Computed values

Task: estimate the r²SCAN result for MgNaAs (space group P4/nmm).
Answer: energy of formation -0.8 eV/atom

Q: What does PET-MAD-S 1.6 (machine-learned potential) give for Li3FrS2 (space group P-3m1)?
A: The energy of formation is -1.1 eV/atom.

Q: What does BEEF-vdW give for GaNi2Hf3 (space group P4/mmm)?
A: The energy of formation is -0.4 eV/atom.

Q: What does SevenNet-l3i5 (machine-learned potential) give for Hf2CAs (space group P6_3/mmc)?
A: The energy of formation is -1.0 eV/atom.

Task: estimate the AM05 result for Hg7S4Se3 (space group R3m) (remark: doubtful: it includes the strain energy of another functional's geometry).
Answer: energy of formation -0.2 eV/atom

Task: estimate the LDA result for LuHBrI (space group P6_3mc).
Answer: energy of formation -1.6 eV/atom

Q: What does r2SCAN+D3(BJ)-ATM give for Ca4SeSF4 (space group C2/m) (remark: doubtful: it includes the strain energy of another functional's geometry)?
A: The energy of formation is -3.5 eV/atom.

Q: What does r²SCAN give for InAl4N2Sb3 (space group R3m)?
A: The energy of formation is -0.1 eV/atom.